| Compound | Space group | Theory | Result |
|---|---|---|---|
| HfZrZn2Ga2 | P-3m1 | r2SCAN meta-GGA | total DOS at the Fermi energy calculated with SOC 0.34 per eV per atom |
| Br5FRb2Re | I4mm, tetragonal | r2SCAN+rVV10 | occupation n_2p per F atom 5.6; barycentre of the filled part of the F 2p band referenced to the valence band edge Ev -4.49 eV |
| AuRh2Se4 | Fd-3m | r2SCAN meta-GGA | principal EFG component Vzz at the Au site 0.00 ×10²¹ V/m²; principal EFG component Vzz at the Rh site -3.15 ×10²¹ V/m²; Rh-site field-gradient asymmetry parameter 0.00; principal EFG component Vzz at the Se site 6.99 ×10²¹ V/m²; Se-site field-gradient asymmetry parameter 0.00 |
| LaPd3Ga | Imma | r2SCAN meta-GGA | ΔHf -0.8 eV atom⁻¹ |